## diamond-cubic germanium, aluminum-nitrogen pair (Al_Ge–N_Ge), net spin 1 μB at charge -1 and 0 μB at charge -2
HSE06 results
remark: one charge is never the lowest (negative U)
(2-/-) double acceptor level above the valence band: 0.52 eV
(2-/-) double acceptor level below the conduction band: 0.27 eV